{"compound": "beta-NiMn", "system": "Sn_Mn, 1/16 substitution", "method": "optB88-vdW", "remark": "doubtful", "net spin moment of the cell [μB]": 64.47}
{"compound": "tetragonal Ti₄Ru₅Al", "space_group": "P4/mmm", "system": "Hf_Ti (14-fold site), x_Hf = 12.5%", "method": "r²SCAN+SOC", "density of states within about 0.4 eV of the Fermi level [states/eV per atom]": 0.279}
{"compound": "Cr3GaHfSe8", "space_group": "R3m", "system": "neutral F interstitial, 26-atom cell, from the pure elements", "method": "PBEsol", "formation energy [eV]": -1.2}
{"compound": "Po", "space_group": "Pm-3m", "method": "r2SCAN", "lattice constant a [Å]": 3.337, "density [g/cm³]": 9.341, "mean distance to the nearest neighbour [Å]": 3.337, "mean distance from Po to its 6 nearest neighbours [Å]": 3.337, "experimental value": "a = 3.34 Å (simple cubic), density = 9.155 g/cm³ (293 K)"}
{"compound": "In5GaSb6", "space_group": "C2", "method": "r2SCAN", "remark": "doubtful: the gap is so narrow that the bands may be crossed or inverted", "computed smallest direct gap [eV]": 0.048}
{"compound": "cubic ZrPtIn", "space_group": "F4̄3m", "system": "V_In (q = 0), 24 atoms per supercell", "method": "r2SCAN", "mean outward shift of the defect site's first shell of neighbours [Å]": 0.025, "largest shift of a host atom [Å]": 0.034}
{"compound": "tetragonal In₂AlPAs₂ (100) surface", "space_group": "I4̄m2", "system": "4.2 Å thick", "method": "r2SCAN", "surface energy [J/m²]": 0.6}
{"compound": "SrCaU2O8", "space_group": "P2/m", "system": "neutral U vacancy (site 1 of 2), 24-atom cell", "method": "B3PW91", "computed gap between filled and empty levels [eV]": 3.214, "net spin moment of the cell [μB]": 2, "largest spin moment on one atom [μB]": 0.738}